Pt5AgGe (P4/mmm)
functional: r2SCAN
imaginary part of the interband dielectric function at 3 eV: 12
imaginary part of the interband dielectric function at 5 eV: 5.9

CsI2 (C2/m)
functional: r²SCAN+rVV10
energy above hull (E_hull): 51 meV atom⁻¹
cohesive energy per atom: 2.41 eV atom⁻¹
calculated density: 3.89 g/cm^3
formation energy with SOC: -1.175 eV atom⁻¹

full-Heusler Fe2TiSn
functional: r2SCAN
ΔEf: -0.12 eV atom⁻¹

Hf4Ru3Pd (Pmmm)
functional: r2SCAN
PDOS(EF) of hafnium 5d orbitals per eV per atom of Hf: 0.63
PDOS(EF) of ruthenium 4d orbitals per eV per atom of Ru: 0.37
PDOS(EF) of palladium 4d orbitals per eV per atom of Pd: 0.63